Simulation summary

Task: estimate the r2SCAN+D3(BJ)-ATM result for SiS2 (P3221) (at 4.5 GPa).
Answer: calculated electronic band gap 2.4 eV

Q: What does SCAN+rVV10 give for Zr3V3Au2 (R32)?
A: The calculated electronic band gap is 0.0 eV.

Q: What does MACE-MPA-0 (machine-learned potential) give for Pt2CuZn (Pmmm)?
A: The Voigt–Reuss–Hill shear modulus is 63.03 GPa, the VRH Young's modulus is 168.6 GPa, the polycrystalline Poisson's ratio ν (Hill average) is 0.337, the speed of sound (longitudinal, polycrystalline) is 4.119 km s⁻¹, the transverse elastic wave velocity in the polycrystal is 2.042 km s⁻¹ and the ΘD (elastic) is 281.4 K.

Task: estimate the r2SCAN+D3(BJ)-ATM+SOC result for Pt2CuAg5 (I4/mmm).
Answer: cell volume per atom 16 A^3/atom

Task: estimate the MACE-MPA-0 (machine-learned potential) result for La4Lu2O9 (P-3m1) (remark: without LO-TO splitting).
Answer: top zone-centre optical mode 531 cm-1

Task: estimate the DFT (PBEsol) result for InAl3P3As (Pmm2) (+1.5% biaxial strain in the (001) plane).
Answer: calculated min. direct gap 1.420 eV

Q: What does SevenNet-l3i5 (machine-learned potential) give for TaCuRhZn (I-4m2)?
A: The ΔHf is -0.3 eV/atom.

Q: What does DFT (r2SCAN) give for Ga2AlPSb2 (Imm2) (remark: without LO-TO splitting)?
A: The top zone-centre optical mode is 376 cm-1.